Calculated properties

With LAK on r2SCAN geometries, we obtain for an O atom (bonded to 1 In and 2 Ga; 2.52 Å from the defect) at an O vacancy holding one H (charge -1; as H on metal; the missing O was bonded to 2 In and 1 Ga; nearest metals In at 1.9 Å, In at 1.9 Å, Ga at 1.9 Å, In at 3.3 Å and Ga at 3.5 Å) in amorphous In-Ga mixed oxide with a molar In-to-Ga ratio of 1:2 (remark: such values missed their lab check; a learned potential made the glass; metals trap two of the electrons, and in HSE06 such forms are almost never as stable as charge +1) a ¹⁷O C_Q of 5.81 MHz.
Calculations on an O atom (bonded to 3 Ga; 3.17 Å from the defect) at an O vacancy holding two H (charge +2; as one H on metal and a hydroxyl; the missing O was bonded to 2 Ga and 1 Zn; nearest metals Ga at 1.9 Å, Ga at 2.2 Å, Zn at 2.6 Å, Ga at 3.0 Å and Ga at 3.6 Å) in amorphous InGaZnO_x (In/Ga/Zn molar ratio 1/4/1) with r²SCAN (remark: such values missed their lab check; a learned potential made the glass) yield a ¹⁷O C_Q of 4.69 MHz and an EFG asymmetry parameter η of 0.35.